Computed values

beta-Ga2O3 (space group C2/m), Gd on Ga's site, octahedral Ga site, neutral, 1e20 defects/cm³, averaged over directions | HSE06 (partly with r²SCAN force constants) + T-matrix and Boltzmann transport (remark: the same calculation in r2SCAN missed its lab check) | 200 K lattice thermal conductivity: 18.2 W/mK | 400 K lattice thermal conductivity: 9.37 W/mK | 600 K lattice thermal conductivity: 6.49 W/mK